DFT results

Na5O13PSi2Ti2 (P-1) by DFT (r2SCAN) => elastic shear modulus 51.5 GPa, modulus of elasticity in tension 131 GPa, negative ratio of transverse to axial strain 0.27, calculated density 3.11 g cm⁻³, bulk modulus of elasticity 90.4 GPa, universal anisotropy factor AU 0.36; vs experimental value: Na5O13PSi2Ti2 (lomonosovite, P1): density 3.15 g/cm³
GaS2Sc4 (Cmcm) by DFT (r2SCAN) => density of states at the Fermi energy 0.63 per eV per atom
Ga2NiRu (P4/mmm) by DFT (r2SCAN) => heat of formation -0.40 eV/atom
Cr2O8PrRb (P-3m1) by r2SCAN shifted to the HSE06 gap (remark: 4f levels left out) => absorption threshold for vertical transitions at α = 1 μm⁻¹ 4.17 eV, computed offset of the absorption onset above the band gap 0.07 eV, absorption threshold for vertical transitions at α = 10 μm⁻¹ 4.23 eV, α at 589 nm (direct transitions only) 0.00 per μm, ideal solar conversion efficiency of a 0.5 micron thick PV cell without phonon-assisted absorption 0.0 %
Hf2La3N6 (I4/mmm) by DFT (r2SCAN) => net magnetization 0.066 T, spin polarization at the Fermi level -87 %
FeTe2Ti6 (P-62m) by DFT (r2SCAN) => ⟨q_Bader⟩(Ti) 0.95 e, ⟨q_Bader⟩(Fe) -2.24 e, ⟨q_Bader⟩(Te) -1.73 e
BaMo3(BO3)4 (C2) by r2SCAN+U => mean Bader atomic volume of barium 21.9 Å3, mean Bader atomic volume of molybdenum 12.1 Å3, mean Bader atomic volume of boron 1.6 Å3, mean Bader atomic volume of oxygen 13.8 Å3
Ag5AuTe3 (C2/c) by DFT (r2SCAN) => ⟨q_Bader⟩(Ag) 0.19 e, ⟨q_Bader⟩(Au) -0.20 e, ⟨q_Bader⟩(Te) -0.26 e